DFT results

## Ba2AtBrF2 (P4mm)
r²SCAN+rVV10 results
n-type DOS effective mass: 0.55 m_0
effective DOS N_c (T = 300 K): 1e+19 cm⁻³
splitting between the lowest and second-lowest conduction bands: 0.35 eV
m_h*: 1.6 m_0
hole DOS mass m_dh: 4.8 m_0
300 K effective density of valence-band states N_V: 2.6e+20 cm⁻³

## RbOsNbO6 (Cm, #8)
r2SCAN results
n-type DOS effective mass: 8.5 m_0
effective DOS N_c (T = 300 K): 6.2e+20 cm⁻³
energy distance to the next-lowest conduction band with the same spin orientation: 0.30 eV
spin splitting between the conduction band edges: 0.07 eV
m_h*: 1.8 m_0
hole DOS mass m_dh: 2.2 m_0

## C19H18O3 (P-1)
r²SCAN+rVV10 results
n-type DOS effective mass: 10 m_0
effective DOS N_c (T = 300 K): 8.3e+20 cm⁻³
splitting between the lowest and second-lowest conduction bands: 0.00 eV
m_h*: 14 m_0
hole DOS mass m_dh: 9.3 m_0
300 K effective density of valence-band states N_V: 7.1e+20 cm⁻³

## α-strontium aluminate
r2SCAN results
n-type DOS effective mass: 0.44 m_0
effective DOS N_c (T = 300 K): 7.2e+18 cm⁻³
splitting between the lowest and second-lowest conduction bands: 1.91 eV
m_h*: 6.9 m_0
hole DOS mass m_dh: 5.7 m_0
300 K effective density of valence-band states N_V: 3.4e+20 cm⁻³

## LaPrCu2O2S2 (P4mm, #99)
r2SCAN results
n-type DOS effective mass: 0.86 m_0
effective DOS N_c (T = 300 K): 2e+19 cm⁻³
splitting between the lowest and second-lowest conduction bands: 0.06 eV
m_h*: 1.3 m_0
hole DOS mass m_dh: 2.7 m_0
300 K effective density of valence-band states N_V: 1.1e+20 cm⁻³

## Rb2KUCl6 (C2/m, #12)
r²SCAN+U results
n-type DOS effective mass: 0.35 m_0
effective DOS N_c (T = 300 K): 5.1e+18 cm⁻³
energy distance to the next-lowest conduction band with the same spin orientation: 0.24 eV
spin splitting between the conduction band edges: 0.08 eV
hole DOS mass m_dh: 34 m_0
300 K effective density of valence-band states N_V: 4.9e+21 cm⁻³

## Na2LaCeSe4 (P2/m, #10)
r²SCAN+rVV10 results
n-type DOS effective mass: 7.2 m_0
effective DOS N_c (T = 300 K): 4.8e+20 cm⁻³
energy distance to the next-lowest conduction band with the same spin orientation: 0.00 eV
hole DOS mass m_dh: 28 m_0
300 K effective density of valence-band states N_V: 3.6e+21 cm⁻³
VB1–VB2 splitting in the spin channel of the VBM: 1.49 eV

## Na3NpSb2Se6 (C2/m, #12)
r²SCAN+rVV10 results
n-type DOS effective mass: 1.6 m_0
effective DOS N_c (T = 300 K): 5e+19 cm⁻³
energy distance to the next-lowest conduction band with the same spin orientation: 0.25 eV
m_h*: 11 m_0
hole DOS mass m_dh: 7.6 m_0
300 K effective density of valence-band states N_V: 5.3e+20 cm⁻³

## C12H2F8N2 (P21/c)
r²SCAN+rVV10 results
n-type DOS effective mass: 1.7 m_0
effective DOS N_c (T = 300 K): 5.6e+19 cm⁻³
splitting between the lowest and second-lowest conduction bands: 0.20 eV
m_h*: 20 m_0
hole DOS mass m_dh: 23 m_0
300 K effective density of valence-band states N_V: 2.8e+21 cm⁻³

## RuH2Cl6 (C2/c, #15)
r²SCAN+rVV10 results
n-type DOS effective mass: 6.8 m_0
effective DOS N_c (T = 300 K): 4.5e+20 cm⁻³
energy distance to the next-lowest conduction band with the same spin orientation: 0.00 eV
spin splitting between the conduction band edges: 1.39 eV
m_h*: 4.8 m_0
hole DOS mass m_dh: 5.0 m_0

## Bi2O3 (bismuth(III) oxide) (P21/c, #14)
r2SCAN results
n-type DOS effective mass: 1.9 m_0
effective DOS N_c (T = 300 K): 6.7e+19 cm⁻³
splitting between the lowest and second-lowest conduction bands: 0.00 eV
m_h*: 2.3 m_0
hole DOS mass m_dh: 3.1 m_0
300 K effective density of valence-band states N_V: 1.4e+20 cm⁻³

## ordered WTe1.5Se0.5 (P-6m2, #187)
r²SCAN+rVV10 results
n-type DOS effective mass: 0.94 m_0
effective DOS N_c (T = 300 K): 2.3e+19 cm⁻³
splitting between the lowest and second-lowest conduction bands: 0.96 eV
m_h*: 0.74 m_0
hole DOS mass m_dh: 1.2 m_0
300 K effective density of valence-band states N_V: 3.1e+19 cm⁻³

## C14H6Ag2N2O10U (P-1, #2)
r²SCAN+rVV10 results
n-type DOS effective mass: 36 m_0
effective DOS N_c (T = 300 K): 5.5e+21 cm⁻³
splitting between the lowest and second-lowest conduction bands: 0.00 eV
m_h*: 22 m_0
hole DOS mass m_dh: 17 m_0
300 K effective density of valence-band states N_V: 1.8e+21 cm⁻³

## NaNi(CO3)(SO4) (P21, #4)
r²SCAN+U results
n-type DOS effective mass: 13 m_0
effective DOS N_c (T = 300 K): 1.2e+21 cm⁻³
energy distance to the next-lowest conduction band with the same spin orientation: 0.01 eV
m_h*: 3.3 m_0
hole DOS mass m_dh: 7.7 m_0
300 K effective density of valence-band states N_V: 5.3e+20 cm⁻³

## Cs2Cu2PaS4 (C2/m, #12)
r²SCAN+rVV10 results
n-type DOS effective mass: 2.8 m_0
effective DOS N_c (T = 300 K): 1.2e+20 cm⁻³
energy distance to the next-lowest conduction band with the same spin orientation: 0.07 eV
m_h*: 0.89 m_0
hole DOS mass m_dh: 1.4 m_0
300 K effective density of valence-band states N_V: 4.3e+19 cm⁻³

## MgMn4Ta4Nb4O24 (P1, #1)
r²SCAN+U results
n-type DOS effective mass: 3.7 m_0
effective DOS N_c (T = 300 K): 1.8e+20 cm⁻³
energy distance to the next-lowest conduction band with the same spin orientation: 0.08 eV
m_h*: 12 m_0
hole DOS mass m_dh: 7.9 m_0
300 K effective density of valence-band states N_V: 5.6e+20 cm⁻³

## C4H6N14Ni (P-1, #2)
r²SCAN+rVV10 results
n-type DOS effective mass: 11 m_0
effective DOS N_c (T = 300 K): 9.6e+20 cm⁻³
energy distance to the next-lowest conduction band with the same spin orientation: 0.02 eV
spin splitting between the conduction band edges: 0.76 eV
m_h*: 5.0 m_0
hole DOS mass m_dh: 5.4 m_0

## Sr8AuAs5 (I-4, #82)
r²SCAN+rVV10 results
n-type DOS effective mass: 6.8 m_0
effective DOS N_c (T = 300 K): 4.5e+20 cm⁻³
splitting between the lowest and second-lowest conduction bands: 0.09 eV
m_h*: 1.4 m_0
hole DOS mass m_dh: 3.1 m_0
300 K effective density of valence-band states N_V: 1.3e+20 cm⁻³

## C15H15NO3 (P21, #4)
r²SCAN+rVV10 results
n-type DOS effective mass: 14 m_0
effective DOS N_c (T = 300 K): 1.3e+21 cm⁻³
splitting between the lowest and second-lowest conduction bands: 0.00 eV
m_h*: 17 m_0
hole DOS mass m_dh: 11 m_0
300 K effective density of valence-band states N_V: 9.8e+20 cm⁻³

## K3NaZn2Ge2 (Pm)
r2SCAN results
n-type DOS effective mass: 0.94 m_0
effective DOS N_c (T = 300 K): 2.3e+19 cm⁻³
splitting between the lowest and second-lowest conduction bands: 0.37 eV
m_h*: 1.0 m_0
hole DOS mass m_dh: 1.3 m_0
300 K effective density of valence-band states N_V: 3.6e+19 cm⁻³

## Na2AgICl6 (P1, #1)
r²SCAN+rVV10 results
n-type DOS effective mass: 2.8 m_0
effective DOS N_c (T = 300 K): 1.2e+20 cm⁻³
splitting between the lowest and second-lowest conduction bands: 0.46 eV
m_h*: 1.4 m_0
hole DOS mass m_dh: 3.7 m_0
300 K effective density of valence-band states N_V: 1.8e+20 cm⁻³

## Li3Cr2PuSe6 (C2/m)
r2SCAN results
n-type DOS effective mass: 1.3 m_0
effective DOS N_c (T = 300 K): 3.9e+19 cm⁻³
energy distance to the next-lowest conduction band with the same spin orientation: 0.03 eV
spin splitting between the conduction band edges: 0.80 eV
m_h*: 1.9 m_0
hole DOS mass m_dh: 1.5 m_0

## GaAs (gallium arsenide) (P42/mnm, #136)
r²SCAN+rVV10 results
n-type DOS effective mass: 0.38 m_0
effective DOS N_c (T = 300 K): 5.8e+18 cm⁻³
splitting between the lowest and second-lowest conduction bands: 0.00 eV
m_h*: 0.50 m_0
hole DOS mass m_dh: 1.1 m_0
300 K effective density of valence-band states N_V: 3e+19 cm⁻³
experiment: GaAs (F-43m): hole mass = 0.51 m_e (300 K)

## K2HgF4 (Fdd2, #43)
r2SCAN results
n-type DOS effective mass: 0.68 m_0
effective DOS N_c (T = 300 K): 1.4e+19 cm⁻³
splitting between the lowest and second-lowest conduction bands: 1.98 eV
m_h*: 5.5 m_0
hole DOS mass m_dh: 19 m_0
300 K effective density of valence-band states N_V: 2.1e+21 cm⁻³